At the rVV10 level, Lu2SeO5 (No. 39) (remark: doubtful) shows an average electron effective mass of 1.74 m_0. According to GGA-PBEsol, Al2Ga2BAs5 (No. 160) has a ΔHf of -0.17 eV per atom. At the DFT-LDA level, 2H-NbS2 shows an average DOS within approximately ±0.2 eV of the Fermi level of 0.880 states/eV per atom and a relative total energy (R3m phase taken as zero) of 5.40 meV/atom. At the r²SCAN level, AgPt2Cr (No. 123) shows a net magnetic moment μ of 0.00 μB per atom.